| Compound | Symmetry | System | Method | Remark | Defect formation energy [eV] |
|---|---|---|---|---|---|
| K2P3 | Fddd | neutral K vacancy (8-fold site), P-rich environment, 40 atoms per supercell | DFT (LDA) | doubtful: it includes the strain energy of another functional's geometry | 1.0 |
| In4PAsSb2 | P-4m2 | neutral As-on-P antisite, 32-atom cell, from the pure elements | DFT-PBEsol | - | -0.1 |
| Mn2RuC6N6 | P-31m | neutral Mn vacancy, 30 atoms per supercell, pure elements as reference | PET-OMat-S (machine-learned potential) | - | 1.5 |
| Fe2Si3 | P-3m1 | neutral Si-on-Fe antisite defect, Si-rich environment, 30 atoms per supercell | MS2 | doubtful: it includes the strain energy of another functional's geometry | 0.9 |
| Mg4Rh2PtAu | R-3m | neutral Rh vacancy, 32-atom cell, from the pure elements | DFT-PBEsol | - | 0.8 |
| CaMg11Pd | P-1 | neutral Pd-on-Mg antisite (next to 2 Ca, 9 Mg and 1 Pd), 26-atom cell, from the pure elements | MACE-MPA-0 (machine-learned potential) | - | -1.3 |
| ZrNb5N6 | P-6m2 | neutral Zr vacancy, 48-atom cell, from the pure elements | DFT-HSE06 | doubtful: it includes the strain energy of another functional's geometry | 2.2 |
| germanium(IV) oxide | Ima2 | neutral interstitial Cu, Ge-rich environment, 36 atoms per supercell | DFT-r2SCAN | - | 2.6 |